Crystal  Space group  Case  Method  Remark  Result
wurtzite GaN  P63mc  Mg on Ga's site next to Sc on Ga's site, charge -1, Cs symmetry, atom: the defect's Mg, with 4 N as neighbours  r²SCAN  -  Einstein wavenumber ν̃_E in the stiffest direction with the remaining atoms held fixed 401 cm⁻¹; middle principal Einstein frequency of the atom with the rest of the lattice held fixed 400 cm⁻¹; Einstein wavenumber along the softest principal axis (all other atoms fixed) 390 cm⁻¹
4H-silicon carbide  -  complex of Ge incorporated on the Si sublattice and O incorporated on the C sublattice, 4H polytype, charge +2, C3v symmetry, atom: the defect's O, with 3 Si and 1 Ge as neighbours  RPBE at r2SCAN's lattice  -  Einstein wavenumber ν̃_E in the stiffest direction with the remaining atoms held fixed 409 cm⁻¹
monoclinic hafnium oxide  -  complex of Ca incorporated on the Hf sublattice and Si incorporated on the Hf sublattice, charge -2, C1 symmetry, atom: the defect's Si, with 4 O as neighbours  r²SCAN  the structure may be metastable in r2SCAN  Einstein wavenumber ν̃_E in the stiffest direction with the remaining atoms held fixed 638 cm⁻¹; middle principal Einstein frequency of the atom with the rest of the lattice held fixed 602 cm⁻¹; Einstein wavenumber along the softest principal axis (all other atoms fixed) 545 cm⁻¹
β-silicon nitride  P6_3/m, no. 176  complex of O incorporated on the N sublattice and P incorporated on the Si sublattice, charge -2, C1 symmetry, atom: the defect's O, with 2 Si as neighbours  PBEsol at r2SCAN's lattice  -  Einstein wavenumber ν̃_E in the stiffest direction with the remaining atoms held fixed 882 cm⁻¹
c-silicon  -  complex of a substitutional Ga atom and an interstitial H atom, charge 0, Cs symmetry, atom: the defect's H, with 1 Si and 1 Ga as neighbours  r²SCAN  -  Einstein wavenumber ν̃_E in the stiffest direction with the remaining atoms held fixed 2249 cm⁻¹; middle principal Einstein frequency of the atom with the rest of the lattice held fixed 418 cm⁻¹; Einstein wavenumber along the softest principal axis (all other atoms fixed) 289 cm⁻¹
alpha-quartz silica  -  complex of P incorporated on the Si sublattice and an O vacancy defect, charge -1, C1 symmetry, atom: the defect's P, with 2 O and 1 Si as neighbours  r²SCAN  -  Einstein wavenumber ν̃_E in the stiffest direction with the remaining atoms held fixed 493 cm⁻¹; middle principal Einstein frequency of the atom with the rest of the lattice held fixed 478 cm⁻¹; Einstein wavenumber along the softest principal axis (all other atoms fixed) 414 cm⁻¹